Computed values

rev-vdW-DF2//r2SCAN+rVV10 predicts that the reaction O-H* + Ta(NMe2)5 → O-Ta(NMe2)4* + HNMe2 (Ta(NMe2)5 = pentakis(dimethylamido)tantalum) on methylated amorphous SiO2 (a model of SiOCH), with 2.8 Si-CH3 and 1.4 OH per nm² (1.45 nm² cell) (remark: r2SCAN+rVV10 missed its lab check on barriers; one patch of a glass that a learned potential made; the slab may have a lower form) has an energy barrier with respect to the adsorbed state of 0.06 eV and an ETS relative to the separated reactants of -0.80 eV.

DD-RSH-CAM gives a Ru_Be center in wurtzite beryllium oxide (remark: less sure for a partly filled d or f shell; the carriers may be the host's own; a charge may not be stable; the host's gap may be too wide) a transition level ε(3+/2+) measured from the VBM of 1.27 eV and a transition level ε(3+/2+) measured down from the CBM of 10.40 eV.

rev-vdW-DF2 predicts that the surface step SiH2OC(CF3)(CHC(CF3)(O))* → SiHOC(CF3)(CHC(CF3)(O))* + H* on the Ir(111) surface (remark: not checked against measurements; a pose with a barely broken bond is lower) has a reaction energy with each species adsorbed separately of -1.02 eV.

HSE predicts that a Ta_B center in h-boron nitride has an emission linewidth at 300 K for hole capture by the 0 charge state of 0.58 eV.

scalar-relativistic r2SCAN predicts that the Cu + Pt system (two neutral atoms in free space) (zero of energy at infinitely separated atoms, lowest electronic state obtained) (remark: not checked against measurements) has an interaction energy at a separation of 0.8 Å of 445.4 eV and an interaction energy at a separation of 0.9 Å of 265.7 eV.

r²SCAN gives a dangling-bond center on nitrogen bonded to two silicon atoms in the interfacial region of SiO2 on Si3N4 (in the amorphous Si3N4, 6.0 Å away from interface 2) (remark: one site in one model; shallow levels aren't counted) a stable charge state at the VBM of amorphous Si3N4 of 0.00 e and a defect charge state with the Fermi level at the conduction band edge of amorphous Si3N4 of -1 e.

r2SCAN+rVV10 gives acetic acid adsorbed on hydroxylated rutile SnO2(110), with 4.7 terminal OH and 4.7 bridging OH per nm² (molecular adsorption, coverage 0.78 nm⁻²) (remark: not checked against measurements; depends on the slab's thickness) an adsorption energy E_ads (negative = exothermic) of -0.81 eV.

r2SCAN + Kubo-Greenwood on PBEsol geometries predicts that Cl randomly substituted for N in titanium nitride (space group Fm-3m) (2.9 defects per 100 lattice sites, i.e. 6% of the N sublattice, static lattice, directionally averaged) (remark: not checked against measurements) has a residual resistivity ρ0 of 30.5 micro-ohm cm and a residual resistivity per unit defect concentration of 11 μΩ cm per % of sites.

PBEsol on rescaled r2SCAN geometries gives (111) cleavage with Hf replacing Al atoms at the fracture plane in aluminum (space group Fm-3m) (3.63 Hf atoms/nm² (1 per 4 primitive surface cells), charge-neutral supercell, cleaved between atomic layers 2.30 Å apart) (remark: the same calculation in r2SCAN missed its lab check) a change in relaxed work of separation per Hf atom (bulk-to-surface segregation energy, negative if embrittling) of 0.41 eV and a change in relaxed work of separation ΔW_sep/W_sep,0 relative to the pure crystal of 11.9 %.

B2GP-PLYP-D3(BJ)//ωB97X-D3(BJ) gives the gas-phase dissociative electron attachment e⁻ + VOF3 → VOF2⁻ + F (remark: not checked against measurements) a thermochemical threshold Eth(0 K) of 3.29 eV.

HSE06 ΔSCF on r2SCAN geometries predicts that a F_i center in IGZO (space group P2/m) (Ga and Zn ordered in rows, charge -1, atom: O with 2 Ga at 1.83 to 2.02 Å and 2 Zn at 2.07 to 2.08 Å, 2.4 Å from the defect) (remark: such values missed their lab check) has an O 1s binding energy shift with respect to the corresponding site in the pristine bulk of -0.72 eV and a ΔEB(O 1s) relative to the perfect-crystal O site average of -0.66 eV.

one-shot HSE06 on r2SCAN+rVV10 orbitals and geometries predicts that the 8-cation-layer unsupported (100) slab of anatase TiO2 (space group I41/amd) (2×1 supercell, 4 H2O adsorbed on each surface per 72 Å² cell) (remark: not checked against measurements; sensitive to the arrangement of H; one-shot gaps come out too wide in this compound; the k-mesh can miss a band edge) has a bulk-referenced electron affinity (average of the two surfaces) of 3.33 eV.

rev-vdW-DF2//r2SCAN+rVV10 predicts that the reaction N-H* + SiMe3(NMe2) → N-SiMe3* + HNMe2 (SiMe3(NMe2) = (dimethylamino)trimethylsilane) on aminated m-HfO2(001) with 3.8 bridging NH2/nm² and 3.8 bridging OH/nm² (surface cell area 1.06 nm²) (remark: r2SCAN+rVV10 missed its lab check on barriers; a lower path may exist; the slab has a lower form) has an energy barrier with respect to the adsorbed state of 1.49 eV and an ETS relative to the separated reactants of 0.89 eV.

HSE06 on r2SCAN geometries gives an In atom (bonded to 5 O; 2.81 Å from the defect) at interstitial H (charge +1; as a hydroxyl; nearest metals Zn at 2.4 Å, In at 2.4 Å, In at 2.7 Å, In at 2.8 Å and In at 3.0 Å) in amorphous In-Ga-Zn oxide (In:Ga:Zn = 4:2:3) (remark: such values missed their lab check, which had only other elements; a learned potential made the glass) a ¹¹⁵In nuclear quadrupole coupling constant (C_Q) of -265 MHz.

ωB97X-D3(BJ) gives gaseous SiH2BrI⁻ (doublet, anion of: bromoiodosilane) a Br Hirshfeld spin population of 0.17 and an I Hirshfeld spin population of 0.22.

B3LYP-D4/C-PCM gives the third transition state in the aqueous cleavage of the Si-Si bond of Si(OH)2-Si on an edge of a ten-atom cage cut from silicon and capped with H, as on a (100) face (a cluster model of silicon) by HF2⁻ (3 further explicit waters, etchant at 1 mol/L, associative path; at this point: 3 H transfers) a Si–Si distance to the leaving group of 4.163 Å and a magnitude of the unstable-mode frequency of 1081 cm^-1.